DFT results

pair of bare Ru(0001) and, as its reference, amorphous SiO$_2$ with 4.1 OH/nm², initial uptake of (1-ethyl-1,4-cyclohexadiene)(ethylbenzene)ruthenium after the inhibitor acetylacetone (enol) (100 Pa; a full layer wherever it stays), precursor at 10 Pa | transition-state theory on optB88-vdW//r2SCAN+rVV10 (no better than guessing on published processes) (remark: r2SCAN+rVV10 missed its lab check on sticking probabilities; first steps on ideal surfaces, not a film's selectivity; one patch of a glass that a learned potential made; the reference surface relaxed to a lower form; the slab has a lower form; this approach missed its lab check on selectivity; uptake on Ru(0001) is rough; uptake on SiO2 is rough) | log10 of the ratio of the uptake rate on Ru(0001) to that on SiO$_2$ at 150 °C: -19.7